Task: estimate the HSE06 result for an As-vacancy defect close to the Al₂O₃-on-InAs(001) interface (InAs termination: In) (d = 2.0 Å from interface 1 on the InAs side, upper InAs (001) face with cation termination contacting Al₂O₃, 4×In coordination) (remark: one site in one model; the defect moves or rebonds away from this site; a charge may be bound only by the small cell; this method missed its lab check).
Answer: isotropic In-115 hyperfine coupling of the atom with the most spin (charge state 0) 2143.0 MHz

Task: estimate the HSE06 result for an As vacancy near the interface of pseudomorphic In0.5Ga0.5As on InP(001) (0.8 Å into the In0.5Ga0.5As from interface 1, at a site bonded to 1 Ga + 3 In) (remark: one site in one model; this method missed its lab check).
Answer: isotropic In-115 hyperfine coupling of the atom with the most spin (charge state 0) 3745.0 MHz

Task: estimate the HSE06 result for a P vacancy near the interface of Al2O3 on In-terminated InP(001) (2.0 Å into the InP from interface 1, the upper cation-terminated (001) face of InP against Al2O3, at a site bonded to 4 In) (remark: one site in one model; a charge may be bound only by the small cell; this method missed its lab check).
Answer: isotropic In-115 hyperfine coupling of the atom with the most spin (charge state 0) 3259.5 MHz

Task: estimate the HSE06 result for In_i point defect near the interface of a-Al₂O₃ on a-InGa₃Zn₂O₈ (5.7 Å into the amorphous InGa3Zn2O8 from interface 2, bonded to 6 O at charge +3, bonded to 1 In + 3 O at charge +1) (remark: one site in one model; this method missed its lab check).
Answer: isotropic In-115 hyperfine coupling of the atom with the most spin (charge state +2) 6452.5 MHz